First-principles data

| formula | case | functional | remark | O 1s binding energy shift without final-state effects, relative to the O average in the defect-free film [eV] | ΔE$_B$(O 1s, initial state) with respect to the same site in the defect-free cell [eV] |
|---|---|---|---|---|---|
| am-InGaZnO$_4$ | O atom (bonded to 3 In and 1 Zn; 3.64 Å from the defect) at interstitial H (charge -1; as a hydroxyl; nearest metals Ga at 2.3 Å, Ga at 2.4 Å, Zn at 2.4 Å, In at 2.6 Å and Zn at 2.7 Å) | r2SCAN meta-GGA | not checked against measurements; a learned potential made the glass; it may ionize in a larger cell; metals trap two of the electrons, and in HSE06 such forms are almost never as stable as charge +1; includes a lasting rearrangement of the glass; without the cell's charged background, about 0.2 eV higher per unit of positive charge; with the core hole its sign may differ | -0.01 | 0.02 |